Calculated properties

Compound  System  Method  Remark  Initial-state O 1s core-level binding energy shift relative to the O average in the defect-free film [eV]  Defect-induced initial-state shift in the O 1s binding energy of the same atom [eV]
InGaZnO4 (amorphous, low density, 5.53 g/cm³)  O atom (neighbours Zn at 1.95 Å (which has 4 O), Zn at 2.11 Å (4 O), In at 2.11 Å (6 O), In at 2.13 Å (5 O); 2.34 Å from the defect) at interstitial H (charge -1; as H on metal; nearest metals Zn at 1.6 Å, Zn at 1.7 Å, Zn at 2.9 Å, Zn at 3.1 Å and In at 3.3 Å)  r²SCAN  not checked against measurements; a learned potential made the glass; usually not the lowest form at this charge; without the cell's charged background, about 0.2 eV higher per unit of positive charge; with the core hole its sign may differ  -0.17  -0.40